DFT results

WC predicts that a Te substitutional on vanadium in scheelite-type yttrium orthovanadate (space group I4_1/a) (1 in 4) has a total spin magnetic moment of the cell of 1.001 μ_B and a maximum local spin moment of 0.184 μ_B.
DFT-PBEsol gives neutral Xe at an interstitial site in CdCl6CsV (space group P312) (27-atom cell) a total spin magnetic moment of the cell of 6 μ_B and a maximum local spin moment of 1.752 μ_B.
HISS predicts that a S substitutional on I in FeIO6Sr (space group P312) (1 in 6) (remark: not the ground state) has a total spin magnetic moment of the cell of 29 μ_B and a maximum local spin moment of 4.228 μ_B.
DFT-PBEsol gives Ga substituting for Ge in La2Co2GeSi (space group P4mm) (1 in 4) a total spin magnetic moment of the cell of 1.857 μ_B and a maximum local spin moment of 0.299 μ_B.
HSEsol predicts that substitutional Er in iridium (1 in 27) (remark: doubtful) has a total spin magnetic moment of the cell of 2.201 μ_B.
PBEsol+D3(BJ) predicts that an Au substitutional on Ge (4-fold site) in titanite-type CaGe2O5 (space group C2/c) (1 in 8) has a total spin magnetic moment of the cell of 0.999 μ_B and a maximum local spin moment of 0.274 μ_B.
rVV10 predicts that Cd substituting for Si (site 2 of 2) in α-Si3N4 (space group P31c) (1 in 12) (remark: doubtful: the moment doesn't fit the electron count, so bands are partly filled on this k-mesh) has a total spin magnetic moment of the cell of 1.494 μ_B and a maximum local spin moment of 0.316 μ_B.
DFT-PBEsol predicts that a neutral Cu-on-Ge antisite defect in CuF6Ge (space group P-1) (32-atom cell) (remark: doubtful) has a total spin magnetic moment of the cell of 3 μ_B and a maximum local spin moment of 0.843 μ_B.
DFT-PBEsol predicts that a neutral Sb vacancy (2-fold site) in CsRbS4Sb2 (space group C2) (32-atom cell) (remark: doubtful) has a total spin magnetic moment of the cell of 0.327 μ_B and a maximum local spin moment of 0.029 μ_B.
DFT-r2SCAN gives a neutral In vacancy (site 3 of 3) in In3Ga4AlN8 (space group R3m) (48-atom cell) a total spin magnetic moment of the cell of 3 μ_B and a maximum local spin moment of 0.626 μ_B.
DFT-r2SCAN gives a neutral P-on-Ga antisite defect (site 4 of 6) in As4Ga6InP3 (space group R3m) (42-atom cell) a total spin magnetic moment of the cell of 0.000 μ_B and a maximum local spin moment of 0.000 μ_B.
r2SCAN+D4 predicts that Se substituting for Cl (site 2 of 2) in InClBr2 (space group P1) (1 in 8) has a total spin magnetic moment of the cell of 1 μ_B and a maximum local spin moment of 0.679 μ_B.